{"compound": "Cl-passivated 2×1 Ge(100) surface with each dimer atom capped by a single Cl", "system": "recoil ejection of Ge from the surface, kick along the outward normal to Ge, 4 Ge-Ge bonds to the surface, 3.28 Å below the highest atom, 1.28 nm² cell at 0 K, one trajectory at 10.42 eV recoil", "method": "r2SCAN molecular dynamics", "height gained by the germanium atom after 283.16 fs [angstrom]": 6.50}